First-principles data

Calculations on In3P2O8 in No. 220 with an optimally tuned hybrid (PBE-based) yield a tuned share of exact exchange at short range of 40.1 % and a spread of the Wannier function that it's tuned on of 2.23 Å².
With DFT (r2SCAN), we obtain for ZrAl3-type TlPd3 a volume of 16.5 Å³ per atom.
With DFT (r2SCAN), we obtain for Mn3CuGe4O12 in No. 71 a formation energy of -1.63 eV per atom.
Calculations on PtTi in No. 62 with DFT (PBEsol) yield a mean linear thermal expansion at 300 K in the full quasi-harmonic approximation by PBEsol of 7.9 10⁻⁶/K and a share of the positive part of the expansion at 300 K that modes with a negative Grüneisen parameter cancel, by PBEsol of 0.0 %.
Calculations on RbCsO in No. 62 with DFT (r2SCAN) yield a density of 4.08 g/cm³, an energy above competing phases of 30 meV/atom and a cohesive energy of 2.48 eV/atom.
Calculations on Rb2K2AuSb in P-6m2 with r2SCAN+rVV10 yield a volume of 37.5 Å³ per atom.
Calculations on LiAuF6 (lithium hexafluoroaurate) in No. 148 with r2SCAN+rVV10 yield a density of 5.69 g/cm³, an energy above competing phases of -128 meV/atom and a cohesive energy of 3.01 eV/atom.
With DFT (PBE), we obtain for CuS (copper(II) sulfide) in No. 160 a density of 5.06 g/cm³, an energy above competing phases of 149 meV/atom, a cohesive energy of 3.34 eV/atom and a states at Fermi level of 0.73 per eV per atom. Experiment gives CuS (P63/mmc) a cohesive energy of 670.2 kJ/mol, or 3.473 eV per atom (standard enthalpy of atomisation at 298 K). Experiment gives CuS (hexagonal, P63/mmc) a density of 4.6 g/cm³ (298 K).
Calculations on VF4 (vanadium tetrafluoride) in No. 64 with r2SCAN+U+rVV10 yield a density of 3.46 g/cm³ and an energy above competing phases of -32 meV/atom. Measurements on VF4 (hexagonal) find a density of 3150 kg/m³.
With DFT (r2SCAN), we obtain for TlThF5 in P-1 a magnetic moment of 0.00 μB per atom.
Calculations on CuB9N9I in No. 174 with DD-r2SCANH with spin-orbit coupling yield a calculated band gap of 3.77 eV.
With DFT (r2SCAN), we obtain for UCsOCl4 in No. 83 a largest atomic moment of 0.92 μB, a magnetisation of 0.00 T and a lead of parallel spins over the best other order of -8 meV per magnetic atom.